- amorphous Al2O3 surface with an OH density of 7.2 nm⁻², Mo(C6H6)2 adsorbed, 1.11 nm² cell: transition-state theory on r²SCAN+rVV10 (remark: not checked against measurements; a structure isn't fully relaxed; one patch of a glass that a learned potential made; the slab has a lower form) Arrhenius Ea for molecular desorption at 250 °C 0.79 eV, log10 of the desorption prefactor of the molecularly adsorbed species in s⁻¹ at 250 °C 16.5, log10 of the first-order rate constant for molecular desorption in s⁻¹ at 150 °C 7.0, log10 of the first-order rate constant for molecular desorption in s⁻¹ at 250 °C 8.8, log10 of the first-order rate constant for molecular desorption in s⁻¹ at 350 °C 10.0, log10 of the first-order rate constant for molecular desorption in s⁻¹ at 450 °C 10.9
- bare W(110), trichloro(cyclopentadienyl)hafnium adsorbed on a full inhibitor layer of butanethiol (bound by BuSH → C4H9* + S* + ½ H2; 2.7 per nm²), less one molecule per cell,, 1.48 nm² cell: transition-state theory on rev-vdW-DF2//r²SCAN+rVV10 (remark: not checked against measurements; with estimated vibrations) Arrhenius Ea for molecular desorption at 250 °C 1.54 eV, log10 of the first-order rate constant for molecular desorption in s⁻¹ at 150 °C 0.3, log10 of the first-order rate constant for molecular desorption in s⁻¹ at 250 °C 3.8, log10 of the first-order rate constant for molecular desorption in s⁻¹ at 350 °C 6.2
- amorphous SiO2 with 4.1 OH per nm², ZrCl4 adsorbed on a full inhibitor layer of (dimethylamino)trimethylsilane (bound by SiMe3(NMe2) + H* → SiC3H9* + C2H7N; 2.8 per nm²), less one molecule per cell,, 1.45 nm² cell: transition-state theory on r²SCAN+rVV10 (remark: not checked against measurements; one patch of a glass that a learned potential made; the slab has a lower form; with estimated vibrations) Arrhenius Ea for molecular desorption at 250 °C 0.95 eV, log10 of the desorption prefactor of the molecularly adsorbed species in s⁻¹ at 250 °C 17.4, log10 of the first-order rate constant for molecular desorption in s⁻¹ at 150 °C 6.1, log10 of the first-order rate constant for molecular desorption in s⁻¹ at 250 °C 8.3, log10 of the first-order rate constant for molecular desorption in s⁻¹ at 350 °C 9.7
- hydroxylated m-ZrO2(-111) surface (4.5 bridging OH/nm²), bis(ethylcyclopentadienyl)ruthenium adsorbed on a full inhibitor layer of 3-hexyne (bound by hexyne + H* → C6H11*; 3.0 per nm²), 1.33 nm² cell: transition-state theory on HSE06-D3(BJ)//r²SCAN+rVV10 (remark: not checked against measurements; with estimated vibrations) Arrhenius Ea for molecular desorption at 250 °C 0.58 eV, log10 of the first-order rate constant for molecular desorption in s⁻¹ at 150 °C 11.3, log10 of the first-order rate constant for molecular desorption in s⁻¹ at 250 °C 12.7
- β-Si3N4(0001) with mixed OH/NH termination (6.0 and 6.0 groups per nm², respectively), Mo(CO)6 adsorbed, 1.50 nm² cell: transition-state theory on optB88-vdW//r²SCAN+rVV10 (remark: not checked against measurements; the slab has a lower form) Arrhenius Ea for molecular desorption at 250 °C 0.58 eV, log10 of the first-order rate constant for molecular desorption in s⁻¹ at 150 °C 10.1, log10 of the first-order rate constant for molecular desorption in s⁻¹ at 250 °C 11.5, log10 of the first-order rate constant for molecular desorption in s⁻¹ at 350 °C 12.4, log10 of the first-order rate constant for molecular desorption in s⁻¹ at 450 °C 13.0
- (2×2)-O/Ru(0001) with 1/4 ML of O at hcp sites, tetrakis(ethylmethylamido)hafnium adsorbed, 1.01 nm² cell: transition-state theory on optB88-vdW//r²SCAN+rVV10 (remark: not checked against measurements; crowded by its periodic images) Arrhenius Ea for molecular desorption at 250 °C 2.70 eV, log10 of the first-order rate constant for molecular desorption in s⁻¹ at 150 °C -8.7, log10 of the first-order rate constant for molecular desorption in s⁻¹ at 250 °C -2.5, log10 of the first-order rate constant for molecular desorption in s⁻¹ at 350 °C 1.6, log10 of the first-order rate constant for molecular desorption in s⁻¹ at 450 °C 4.6
- clean amorphous HfO2, aniline adsorbed, 1.19 nm² cell: transition-state theory on rev-vdW-DF2//r²SCAN+rVV10 (remark: this method missed its lab check on desorption; one patch of a glass that a learned potential made) Arrhenius Ea for molecular desorption at 250 °C 1.72 eV, log10 of the first-order rate constant for molecular desorption in s⁻¹ at 150 °C -2.4, log10 of the first-order rate constant for molecular desorption in s⁻¹ at 250 °C 1.6, log10 of the first-order rate constant for molecular desorption in s⁻¹ at 350 °C 4.2, log10 of the first-order rate constant for molecular desorption in s⁻¹ at 450 °C 6.1